{"formula": "α-cristobalite SiO2(101) surface with 4.9 single silanol groups per nm²", "case": "band of the antisymmetric C-H stretch of CH3 bonded to O (6 modes per cell) at the reacting site after the step Hf-O-H* + Ti(OMe)4 → Hf-O-Ti(OMe)3* + MeOH (earlier: HfCl4 binds at O-H and loses Cl as HCl, then H2O replaces the grafted group's Cl with OH, releasing HCl (three times)), cell area 1.6 nm²", "xc": "rev-vdW-DF2", "remark": "the product may have lower forms", "average length of the stretching bonds [Å]": 1.103}